DFT results

Within PBE, aluminium antimonate [#82] (under an applied pressure of 1.5 GPa) is found to have an enthalpy difference with respect to the P3121 structure of 32.55 meV/atom.